Simulation summary

DFT-r2SCAN gives Co diffusion along the coincidence-site-lattice interface between Rh(111) and β-Si3N4(0001) (periodic interface cell with 25:3 surface cells, 30° between the lattices, Si3N4 strain 2% × 2%) (remark: this method missed its lab check; an idealized interface) a migration barrier of the pair of substitutional Co and a vacancy on Rh sites (along [-101]) of 1.80 eV, a migration barrier of the pair of substitutional Co and a vacancy on Rh sites (along [1-21]) of 1.80 eV, a migration barrier of the Co interstitial or interstitialcy (along [-101]) of 1.83 eV and a migration barrier of the Co interstitial or interstitialcy (along [1-21]) of 1.83 eV.